DFT results

According to HSE06 (VASP, on relaxed structures, arrangements: 3, spin orbit: False, test path: True), S hopping along Ge(for Si⁰)-Si²⁺-O at a Si(111)/SiO2 interface, model C (entry 45: Si-Si 2.42 Å, Si-O-Si 139°) has a migration energy barrier of 3.68 eV.
At the r²SCAN (VASP, on a learned potential's structure, mesh: 2) level, As migration along the Si⁰-Si²⁺-O path at the Si(110)/SiO2 interface (model E, entry 30, Si-Si bond length 2.35 Å, Si-O-Si bond angle 138°) shows a migration energy barrier of 0.87 eV.
According to r²SCAN (VASP, relaxed, force limit: 0.015), the silicon migration pathway O–Si(IV)–O at the interface between (111) silicon and SiO2 (model A, around site 16, 139° and 152° Si–O–Si angles) has a migration energy barrier of 2.45 eV.
According to r²SCAN (CP2K, relaxed, arrangements: 3, test path: True), Li migration in the +1 charge state along O-Si⁴⁺-O at the Si(001)/SiO2 interface (model B, around site 30, Si-O-Si angles 153° and 157°) has a migration energy barrier of 0.25 eV.
According to r²SCAN (VASP, on a learned potential's structure), O hopping along O-Si⁴⁺-O in amorphous SiO2, model D (around 100: Si-O-Si 133° and 128°) at +7.0% strain has a migration energy barrier of 2.67 eV.
According to HSE06 (CP2K, on relaxed structures, auxiliary basis: admm-tz2p, force limit: 0.02), the Si⁰→Si³⁺→O jump of hydrogen in Si(001)/SiO2 interface model B (entry 54: Si-Si distance 2.34 Å, Si-O-Si angle 153°) has a migration energy barrier of 1.26 eV.
According to PET-MAD (a learned potential, repeats: 2x2x1), the C diffusion step along O-Si⁴⁺-O in a-SiO2 (model A, site 79, θ(Si-O-Si) = 137°, 138°) has a migration energy barrier of 2.21 eV.
At the r²SCAN (VASP, relaxed, force limit: 0.02) level, the N jump along Si(+1)-Si(+1)-O in Si(111)/SiO2 interface model B (entry 25: 2.36 Å Si-Si bond, 134° Si-O-Si angle) shows a migration energy barrier of 5.51 eV.
At the r²SCAN (VASP, on a learned potential's structure) level, the Ge diffusion step along O-Si⁴⁺-O in a-SiO2 (model A, site 79, θ(Si-O-Si) = 137°, 138°) shows a migration energy barrier of 1.25 eV.
At the HSE06 (VASP, on relaxed structures, cutoff ev: 600, fock grid: Normal, mesh: 3) level, the S jump via Si3+–O–Si4+ in Si(110)–SiO2 interface model C (crossing site 12, ∠Si–O–Si = 136°, strain ε = -0.1%) shows a migration energy barrier of 0.89 eV.
According to HSE06 (VASP, on relaxed structures, arrangements: 3, hybrid on mesh: True), the (NH)_O→Si⁴⁺→O hop of Si at the Si(001)–SiO2 interface (model A, around no. 28, θ(Si–O–Si) = 148°, 148°) has a migration energy barrier of 0.73 eV.
According to HSE06 (VASP, on a learned potential's structure, hybrid on mesh: True, mesh: 2, spin orbit: False), P migration along the O–Ge–O path (Ge substituting for Si⁴⁺) at the Si(001)/SiO2 interface (model A, around site 28, Si–O–Si angles of 148° and 148°) has a migration energy barrier of 1.61 eV.
At the HSE06 (VASP, on a learned potential's structure, mesh: 2, spin orbit: False) level, Bi migrating along the Si⁰–Si³⁺–O path at the Si(001)/SiO2 interface (model A, entry 1, Si–Si distance 2.39 Å, Si–O–Si angle 118°) under +1.0% strain shows a migration energy barrier of 0.81 eV.